Within GW (G0W0 from LDA), WMoS3Te (P3m1) is found to have a calculated energy gap of 0.72 eV.

Measurements on S (Fddd) find a band gap of 2.65 eV (direct). S (P3_121) was studied in GW (G0W0 from PBE), where its calculated energy gap equals 4.59 eV.

Within PET-MAD-S 1.6+D3(BJ) (machine-learned potential), sinoite (Si2N2O) (+1% uniaxial deformation along [100]) is found to have a strain energy per atom of 1.017 meV atom⁻¹ and a longitudinal stress in uniaxial tension (+) or compression (−) of 2.773 GPa.

Nb2CN (P4/mmm) was studied in revPBE, where its calculated energy gap equals 0.00 eV.

IrCu2Al3 (P4/mmm) was studied in GGA-PBEsol, where its E_form equals -0.44 eV atom⁻¹.

TiNbRu2 (P4/mmm) was studied in MACE-MPA-0 (machine-learned potential), where its Hill shear modulus equals 72.50 GPa, its VRH-averaged elastic modulus E equals 196.1 GPa, its C11 equals 363.6 GPa, its C12 equals 119.2 GPa, its C13 equals 175.3 GPa and its C33 equals 326.4 GPa.

A 2D sheet of PbFI (isotropic in-plane strain of +0.75%) was studied in vdW-DF-cx, where its electron affinity equals 4.30 eV.

CuAlAsCl (R3m) (+1.2% (0001) biaxial strain) was studied in GGA-PBEsol, where its relative change in the (0001) interplanar spacing equals -0.775 %.

MgPtO2 (R-3m) (keeping the MgNiO2 lattice) was studied in GGA-PBEsol, where its density of states within about 0.2 eV of the Fermi energy equals 0.965 states/eV per atom and its average vF equals 2.051 10⁵ m/s.

Within PET-OMat-S (machine-learned potential), NaCuS (P4/nmm) is found to have a bulk modulus B of 50 GPa.

InGaAl2N4 (Cm) (+1% (001) biaxial strain) was studied in GGA-PBE, where its average volume per atom equals 12.5 Å3/atom.

BaSrTi2O6 (P4/mmm) (-0.8% uniaxial deformation along [001]) was studied in AM05, where its strain energy per atom equals 0.689 meV atom⁻¹ and its longitudinal stress in uniaxial tension (+) or compression (−) equals -2.286 GPa.

Ge2Sb2O5 (P-3m1) was studied in rev-vdW-DF2, where its lattice parameter a equals 3.465 Å, its unit cell dimension c equals 12.75 Å, its ρ_calc equals 5.871 g/cm^3 and its average nearest-neighbor distance equals 2.297 Å.

Within GGA-PBEsol, BaTaO3 (Pm-3m) (-1.5% biaxial strain in the (111) plane) (remark: doubtful) is found to have a density of states within about 0.2 eV of the Fermi energy of 0.235 states/eV per atom.

Within r²SCAN, InAl5N6 (P3m1) (keeping the InGa5N6 lattice) is found to have a directionally averaged hole effective mass (harmonic mean) of 0.775 m_0.

Within RPBE, MgZnO2 (P3m1) is found to have a lowest zone-centre optic mode frequency (negative when imaginary) of 133.9 cm^-1.